First-principles data

La₅RuTe₄, thin (001)-oriented layer, ≈10-Å-thick layer with the outermost Ru substituted by Ir, indices in the ordered crystal's lattice basis / PBEsol / ⟨dNN⟩: 2.962 angstrom / thickness excluding van der Waals radii: 6.615 angstrom / separation between a replacement atom and the closest atom in the rest of the thin film: 2.793 angstrom
ordered In₀.₈Ga₀.₂As₀.₈Sb₀.₂ (100) [No. 119], thickness t = 8.6 Å / r2SCAN / ⟨dNN⟩: 2.598 angstrom / slab thickness between the outermost nuclei: 7.366 angstrom / minimum nearest-neighbour distance: 2.437 angstrom
CsICl6 [R-3m], (11-20) surface, 20.0 Å film / HSE06 / ⟨dNN⟩: 2.615 angstrom / slab thickness between the outermost nuclei: 18.91 angstrom / minimum nearest-neighbour distance: 2.443 angstrom
NbMo₂S₅Se [No. 8], 2D sheet, 2-layer slab / r²SCAN+D3(BJ) / ⟨dNN⟩: 2.421 angstrom / thickness excluding van der Waals radii: 9.370 angstrom / mean layer spacing: 6.101 angstrom
Y2Cu2Ga [Cmmm], (110) surface, 3.9 Å film / r2SCAN / ⟨dNN⟩: 2.674 angstrom / slab thickness between the outermost nuclei: 2.216 angstrom / minimum nearest-neighbour distance: 2.626 angstrom
NbCoTe₂ [No. 64], 2D sheet, 2-layer slab / r²SCAN+D3(BJ) / ⟨dNN⟩: 2.532 angstrom / thickness excluding van der Waals radii: 12.00 angstrom / mean layer spacing: 7.326 angstrom
Mg₂Sc₆O (111) [No. 225], thickness t = 5.2 Å / r2SCAN / ⟨dNN⟩: 2.413 angstrom / slab thickness between the outermost nuclei: 2.617 angstrom / minimum nearest-neighbour distance: 2.201 angstrom
ordered LiBa₀.₅Sr₀.₅Sb (112̄0) [No. 164], thickness t = 12.1 Å / HSE06 / ⟨dNN⟩: 2.966 angstrom / slab thickness between the outermost nuclei: 10.03 angstrom / minimum nearest-neighbour distance: 2.704 angstrom
La₂AgCu (110) [No. 26], thickness t = 11.0 Å / r2SCAN / ⟨dNN⟩: 2.930 angstrom / slab thickness between the outermost nuclei: 10.23 angstrom / minimum nearest-neighbour distance: 2.664 angstrom
2H-MoSSe [P63mc], sheet, 4 layers / r²SCAN+D3(BJ) / ⟨dNN⟩: 2.446 angstrom / thickness excluding van der Waals radii: 22.27 angstrom / mean layer spacing: 6.354 angstrom
Ir3Al4 [R-3m], (0001) surface, 20.2 Å film / r2SCAN / ⟨dNN⟩: 2.511 angstrom / slab thickness between the outermost nuclei: 18.45 angstrom / minimum nearest-neighbour distance: 2.475 angstrom
CaIrGa₄ (001) [No. 51], thickness t = 20.7 Å / r2SCAN / ⟨dNN⟩: 2.608 angstrom / slab thickness between the outermost nuclei: 19.05 angstrom / minimum nearest-neighbour distance: 2.375 angstrom
CrRh (110) [No. 123], thickness t = 7.4 Å / r2SCAN / ⟨dNN⟩: 2.610 angstrom / slab thickness between the outermost nuclei: 6.278 angstrom / minimum nearest-neighbour distance: 2.605 angstrom
ordered In₀.₅Ga₀.₅Se₀.₅Te₀.₅ [No. 156], 2D sheet, 2-layer slab / HSE06+D3 / ⟨dNN⟩: 2.626 angstrom / thickness excluding van der Waals radii: 13.79 angstrom / mean layer spacing: 8.637 angstrom
MgTm (110) [No. 221], thickness t = 5.4 Å / PBEsol / ⟨dNN⟩: 3.233 angstrom / slab thickness between the outermost nuclei: 3.009 angstrom / minimum nearest-neighbour distance: 3.233 angstrom
Sr3In4Ga2 [C2/m], (010) surface, 9.7 Å film / r2SCAN / ⟨dNN⟩: 2.986 angstrom / slab thickness between the outermost nuclei: 7.631 angstrom / minimum nearest-neighbour distance: 2.726 angstrom
BiSb2Te4 [R-3m], sheet, 1 layer / r²SCAN+D3(BJ) / ⟨dNN⟩: 3.056 angstrom / thickness excluding van der Waals radii: 10.65 angstrom / cell length a: 4.457 angstrom
Y₂AuZn (110) [No. 225], thickness t = 5.0 Å / r2SCAN / ⟨dNN⟩: 2.894 angstrom / slab thickness between the outermost nuclei: 2.580 angstrom / minimum nearest-neighbour distance: 2.852 angstrom
KAuCdS₂ (010) [No. 13], thickness t = 5.3 Å / HSE06 / ⟨dNN⟩: 2.545 angstrom / slab thickness between the outermost nuclei: 4.524 angstrom / minimum nearest-neighbour distance: 2.336 angstrom
ordered UO₂Br₀.₇₅Cl₀.₂₅, 2D sheet / PBEsol / ⟨dNN⟩: 2.287 angstrom / thickness excluding van der Waals radii: 7.442 angstrom / cell length a: 7.912 angstrom / b-axis length: 8.222 angstrom / mean nearest-neighbour (NN) distance of bromine for a coordination number of 3: 2.950 angstrom / mean nearest-neighbour (NN) distance of chlorine for a coordination number of 3: 2.804 angstrom
WPd₂ (100) [No. 71], thickness t = 4.1 Å / r2SCAN / ⟨dNN⟩: 2.591 angstrom / slab thickness between the outermost nuclei: 2.721 angstrom / minimum nearest-neighbour distance: 2.262 angstrom
Pd₅Au₂Sb (100) [No. 139], thickness t = 6.1 Å / r2SCAN / ⟨dNN⟩: 2.727 angstrom / slab thickness between the outermost nuclei: 4.226 angstrom / minimum nearest-neighbour distance: 2.684 angstrom
Nb₈W (110) [No. 139], thickness t = 6.9 Å / r2SCAN / ⟨dNN⟩: 2.791 angstrom / slab thickness between the outermost nuclei: 4.549 angstrom / minimum nearest-neighbour distance: 2.767 angstrom
ordered In₀.₆Ga₀.₄P₀.₂As₀.₈ (010) [No. 8], thickness t = 4.2 Å / HSE06 / ⟨dNN⟩: 2.434 angstrom / slab thickness between the outermost nuclei: 2.802 angstrom / minimum nearest-neighbour distance: 2.332 angstrom